DFT results

compound	symmetry	case	theory	remark	total magnetic moment per atom [μB/atom]
USb2	Pnma	-	PBEsol+SOC	-	0.58
TiMnPdCd intermetallic	No. 47	biaxially strained by -0.75% in the (010) plane	DFT (PBEsol)	doubtful	0.27
MoFe<sub>2</sub>Pt<sub>3</sub> intermetallic	No. 123	biaxially strained by -2.4% in the (001) plane	DFT-LDA	-	1.01
Mn<sub>5</sub>W<sub>4</sub> intermetallic	No. 164	-	r2SCAN meta-GGA	-	0.81
NbCoNiAl intermetallic	No. 215	-	DFT-LDA	doubtful	0.22
lanthanum iron aluminum oxide (La<sub>3</sub>FeAl<sub>2</sub>O<sub>9</sub>)	No. 65	+0.8% uniaxial deformation along [010]	DFT (PBEsol)	-	0.08
Ba<sub>2</sub>CoZnO<sub>2</sub>S<sub>2</sub>	No. 156	cell parameters taken from Sr<sub>2</sub>CoZnO<sub>2</sub>S<sub>2</sub>	optB88-vdW	-	0.38
cobalt gallium sulfide (Co<sub>2</sub>Ga<sub>2</sub>S<sub>5</sub>)	No. 194	-	WC	-	0.22
CrFe<sub>2</sub>Rh intermetallic	No. 139	-	TASK	-	2.31
Co<sub>3</sub>Ni intermetallic	No. 166	-	OFR2	-	1.42
KCrF<sub>2</sub>Cl<sub>2</sub>	No. 123	cell parameters taken from KTiF<sub>2</sub>Cl<sub>2</sub>	DFT (PBEsol)	-	0.50
calcium copper iron germanide (CaCuFeGe<sub>2</sub>)	No. 119	biaxially strained by -1.2% in the (001) plane	MN15-L	not the ground state	0.63
Ta<sub>5</sub>VPt<sub>2</sub> intermetallic	No. 115	ferromagnetic order	TM	-	0.09
strontium iron tantalum oxide (Sr<sub>2</sub>FeTaO<sub>6</sub>)	No. 123	biaxially strained by +1% in the (001) plane	DFT (PBEsol)	-	0.37
Mn<sub>3</sub>Fe<sub>3</sub>PtCo intermetallic	No. 99	-	r2SCAN meta-GGA	-	2.78
V<sub>2</sub>CrIr<sub>9</sub> intermetallic	No. 123	-	HSE06 hybrid DFT	-	0.17
chromium(II) sulfide (CrS)	No. 194	-	r2SCAN meta-GGA	not the ground state	1.99
GdHgAsO	P4/nmm	-	HSE06 hybrid DFT	-	1.75
Rh<sub>3</sub>Cu<sub>2</sub>Ag<sub>2</sub> intermetallic	No. 63	-	DFT-LDA	-	0.00
barium iron tin oxide (Ba<sub>3</sub>FeSn<sub>2</sub>O<sub>9</sub>)	No. 164	+1.6% uniaxial deformation along [11-20]	LAK	-	0.27
Ni<sub>2</sub>Cu intermetallic	No. 164	biaxially strained by +1.5% in the (0001) plane	r2SCAN-L	-	0.36
lanthanum cobalt germanide (LaCoGe)	No. 129	biaxially strained by -2.25% in the (001) plane	mBEEF	-	0.09
VBr2I	Ama2	spins parallel	vdW-DF2	-	0.50
Mn<sub>3</sub>CdTeO<sub>8</sub>	No. 43	-	PBE+U	-	0.00